Simulation summary

When Be on Si's site next to Ti on Si's site in 4H-SiC in P63mc (4H polytype, charge -1, spin 1/2, on the hexagonal site of Si and the quasi-cubic site of Si, about C1 symmetry, nucleus: Si with 4 C at 1.86 to 1.90 Å, 1.86 Å from the atom with the most spin, the 2nd highest in isotropic coupling's size of 3 such) is calculated with PBEsol on HSE06 geometries (remark: the isotropic part lacks core polarization), the A_iso(²⁹Si) is 17.1 MHz and the axial component b of the ²⁹Si hyperfine tensor (A∥ = a + 2b) is 0.21 MHz.
When a substitutional C impurity complexed with a substitutional Te impurity in diamond cubic Si in Fd-3m, No. 227 (charge +1, spin 1/2, about C3v symmetry, nucleus: Si with 4 Si at 2.36 Å, 9.24 Å from the atom with the most spin, mean of 3 alike) is calculated with DD-PBE0 on HSE06 geometries (remark: sensitive to the k-mesh; the isotropic part lacks core polarization), the A_iso(²⁹Si) is -5.20 MHz and the axial component b of the ²⁹Si hyperfine tensor (A∥ = a + 2b) is -0.28 MHz.